DFT results

Calculations on the reaction HfCl4 → HfCl3* + Cl* at a full inhibitor layer of benzoic acid (bound by PhCOOH → C7H5O2* + ½ H2; 5.4 per nm²) on clean Cu(111) (lateral cell area 1.48 nm², under 10 Pa of gas) with transition-state theory on optB88-vdW//r2SCAN+rVV10 (remark: not checked against measurements; an inhibitor lifts off the surface, over an unknown barrier; from a constrained structure, not a true saddle; includes a rearrangement of the surface; the inhibitors move aside, over an unknown barrier; the top may be a constrained point on the way into the layer; with estimated vibrations) yield a base-10 logarithm of the unimolecular rate constant from the adsorbed state in s⁻¹ at 250 °C of -5.7.

With transition-state theory on ωB97M-V//r2SCAN+rVV10, we obtain for the reaction Ru(dmpd)* + H2 → RuH(dmpd)* + H* (with that H on an atom that held the fragment) on amorphous HfO2 with an OH density of 6.7 nm⁻² and an adsorbed O-Ru(dmpd)* left by O-H* + Ru(dmpd)2 with loss of Hdmpd (lateral cell area 1.19 nm², under 10 Pa of gas) (remark: not checked against measurements; one patch of a glass that a learned potential made; the precursor's own reaction is doubtful) a base-10 logarithm of the unimolecular rate constant from the adsorbed state in s⁻¹ at 250 °C of 4.5.

With transition-state theory on rev-vdW-DF2//r2SCAN+rVV10, we obtain for the reaction [C6H13S]* + HfCp(NMe2)3 → NMe2* + [C6H13S]Hf(C5H5)(NMe2)2 (HfCp(NMe2)3 = (cyclopentadienyl)tris(dimethylamido)hafnium) at a full inhibitor layer of hexanethiol (bound by HexSH → C6H13S* + ½ H2; 6.1 per nm²) on clean W(110) (lateral cell area 1.48 nm², under 10 Pa of gas) (remark: not checked against measurements; from a constrained structure, not a true saddle; with estimated vibrations) a base-10 logarithm of the unimolecular rate constant from the adsorbed state in s⁻¹ at 250 °C of -132.8.

With transition-state theory on optB88-vdW//r2SCAN+rVV10, we obtain for the reaction Mo(CO)3(cht·H)* + H2 → MoH(CO)3(cht·H)* + H* (with that H on an atom that held the fragment) on methylated amorphous SiO2 (a model of SiOCH), with 2.8 Si-CH3 and 1.4 OH per nm², carrying the product of O-H* + Mo(cht)(CO)3 → O-Mo(CO)3(cht·H)* (1.45 nm² cell, gas at 10 Pa) (remark: not checked against measurements; a higher saddle may lie on the way; one patch of a glass that a learned potential made; the precursor's own reaction is doubtful; the slab may have a lower form; with estimated vibrations) a base-10 logarithm of the unimolecular rate constant from the adsorbed state in s⁻¹ at 250 °C of 0.4.

With transition-state theory on rev-vdW-DF2//r2SCAN+rVV10, we obtain for the reaction HfCl4 → HfCl3* + Cl* at a full inhibitor layer of butyltrihydroxysilane (bound by Si(nBu)(OH)3 → SiC4H11O3* + ½ H2; 5.1 per nm²), less one molecule per cell, on clean Ru(0001) (lateral cell area 1.57 nm², under 10 Pa of gas) (remark: not checked against measurements; from a constrained structure, not a true saddle; the rate leaves out the wait in a deeper state, so may be far too fast; the reference layer relaxed to a lower form; the top may be a constrained point on the way into the layer; with estimated vibrations) a base-10 logarithm of the unimolecular rate constant from the adsorbed state in s⁻¹ at 250 °C of 3.4.